DFT results

AlScO3 (C2/m, monoclinic) by PBEsol -> formation enthalpy -3.4 eV/atom
WMoS3Se (Pm, monoclinic), 2D sheet, 1 layer by PBE+D3(BJ) -> formation enthalpy -0.8 eV/atom
Sr4Mg2P3Cl3 (C2/m) by PBEsol -> formation enthalpy -1.3 eV/atom
RuIr3O8 (C2/m, monoclinic) by r2SCAN -> formation enthalpy -1.0 eV/atom
InGaBAl3P6 (Cm, monoclinic) by PET-OMat-S (machine-learned potential) -> formation enthalpy -0.4 eV/atom
InGa4Al3As8 (Pm, monoclinic) by PET-OMat-S (machine-learned potential) -> formation enthalpy -0.4 eV/atom
ZrPtSi2 (Pmn2_1, orthorhombic) by PBE -> formation enthalpy -0.7 eV/atom
Zr2Sc4VTe2 (Amm2, orthorhombic) by r2SCAN+rVV10 (remark: doubtful: it includes the strain energy of another functional's geometry) -> formation enthalpy -0.6 eV/atom
ScInGa2O6 (R3) by PBEsol -> formation enthalpy -2.3 eV/atom
NiAl (P6/mmm, hexagonal) by PBE (remark: doubtful: it includes the strain energy of another functional's geometry) -> formation enthalpy -0.5 eV/atom; vs expt.: NiAl (Pm-3m): formation enthalpy = -118.4 kJ/mol
Si2GeSn (R3m) by PET-OMAD-S (machine-learned potential) -> formation enthalpy 0.1 eV/atom
NiAl2 (P2_1/m, monoclinic) by PET-OMat-S (machine-learned potential) -> formation enthalpy -0.3 eV/atom
RuCuAl2 (P4/mmm) by PET-OMat-S (machine-learned potential) -> formation enthalpy -0.5 eV/atom
Tl2SeS (Ima2) by PET-OMat-S (machine-learned potential) -> formation enthalpy -0.3 eV/atom
In2GaTe4 (P3m1, trigonal) by PBE+D3(BJ) -> formation enthalpy -0.2 eV/atom
HfSnSe4 (C2/m, monoclinic), 2D sheet, 1 layer by PBE (remark: doubtful: it includes the strain energy of another functional's geometry) -> formation enthalpy -0.8 eV/atom
WMo3SeSTe6 (Pm, monoclinic) by rev-vdW-DF2 -> formation enthalpy -0.3 eV/atom
SnSi2GeO8 (P1, triclinic) by WC (remark: doubtful: it includes the strain energy of another functional's geometry) -> formation enthalpy -2.1 eV/atom
InGa3N4 (P-43m, cubic) by PBE -> formation enthalpy -0.3 eV/atom
Ge5Si2C (P3m1) by LDA (remark: doubtful: it includes the strain energy of another functional's geometry) -> formation enthalpy 0.4 eV/atom
TlGaTeS (R3m), sheet, 1 layer by PET-MAD-S 1.6 (machine-learned potential) (remark: doubtful: it includes the strain energy of another functional's geometry) -> formation enthalpy -0.3 eV/atom
WS2 (P6_3/mmc, hexagonal) by PET-MAD-S 1.6+D3(BJ) (machine-learned potential) -> formation enthalpy -1.0 eV/atom; vs expt.: formation enthalpy = -62 kcal/mol (298 K)
Cu2ZnSnSeS3 (P1, triclinic) by PBEsol -> formation enthalpy -0.5 eV/atom
W2MoPtTe8 (Pm, monoclinic) by LDA (remark: doubtful: it includes the strain energy of another functional's geometry) -> formation enthalpy -0.1 eV/atom
YSc2AlN4 (P2/m, monoclinic) by PBE -> formation enthalpy -1.5 eV/atom
Hf5ZrNi3Pt3Ge6 (Pmm2, orthorhombic) by PET-OMat-S (machine-learned potential) -> formation enthalpy -0.8 eV/atom
ZrMoN2 (P-6m2, hexagonal) by PBE (remark: doubtful: it includes the strain energy of another functional's geometry) -> formation enthalpy -0.9 eV/atom
MoFeP (Pnma, orthorhombic) by LDA (remark: doubtful: it includes the strain energy of another functional's geometry) -> formation enthalpy -0.8 eV/atom
B2 RuAl (Pm-3m, cubic) by LDA (remark: doubtful: it includes the strain energy of another functional's geometry) -> formation enthalpy -0.6 eV/atom; vs expt.: formation enthalpy = -120 kJ/mol, or -0.64 eV/atom
Ru2CoNiSi8 (C2/m) by AM05 (remark: doubtful: it includes the strain energy of another functional's geometry) -> formation enthalpy -0.5 eV/atom
InAlNSb (R3m, rhombohedral) by PET-OMAD-S (machine-learned potential) -> formation enthalpy 0.0 eV/atom
TiGeO4 (Cmmm, orthorhombic) by PBEsol -> formation enthalpy -2.4 eV/atom